We ran transition-state theory on RPBE//r2SCAN+rVV10 on the reaction O-Ta(NMe2)4* → O-TaH(NMe2)3* + MeN=CH2 (β-hydride elimination; following O-H* + Ta(NMe2)5 → O-Ta(NMe2)4* + HNMe2; the grafted Ta is bonded to one O of the surface) on α-cristobalite SiO2(101) slab with 4.9 single Si–OH groups per square nanometer of surface (1.63 nm² cell) (remark: not checked against measurements; a lower path may exist; the saddle may be that of another motion) and found that its log10 of the barrier-crossing rate constant (k in s⁻¹) at 100 °C is -9.7, its log10 of the barrier-crossing rate constant (k in s⁻¹) at 200 °C is -4.8, its log10 of the barrier-crossing rate constant (k in s⁻¹) at 300 °C is -1.7 and its log10 of the barrier-crossing rate constant (k in s⁻¹) at 400 °C is 0.6.